Computed values

## O out-diffusion at the Pd(111) surface, O coverage 10.1 atoms/nm² (6 per cell), most weakly bound atom moving from its most stable subsurface site (depth ≤ 2.15 Å) to its most stable surface site, the rest staying adsorbed
BEEF-vdW + harmonic transition-state theory on rescaled rev-vdW-DF2 geometries and vibrations results
remark: not checked against measurements; a host atom moved far off its site; metastable, as a structure with a displaced host atom lies lower; the highest saddle may be that of a move along the surface; rough, as the saddle is mainly a motion of other atoms; the saddle leads to a state with another adatom moved
log₁₀ rate constant (s⁻¹) at 200 °C: 4.9
log₁₀ rate constant (s⁻¹) at 300 °C: 6.4
log₁₀ rate constant (s⁻¹) at 400 °C: 7.4

## outward diffusion of F at the Si/Ti-terminated Ti5Si3(0001) surface, the most weakly bound atom of an adsorbed layer of 10.4 F atoms/nm² (5 per cell), with the others left on the surface, from its most stable site up to 2.15 Å deep to that on the surface
r2SCAN+rVV10 + harmonic transition-state theory on rescaled rev-vdW-DF2 geometries and vibrations results
remark: not checked against measurements; the slab may have a lower magnetic state
log₁₀ rate constant (s⁻¹) at 200 °C: -14.6
log₁₀ rate constant (s⁻¹) at 300 °C: -9.8
log₁₀ rate constant (s⁻¹) at 400 °C: -6.5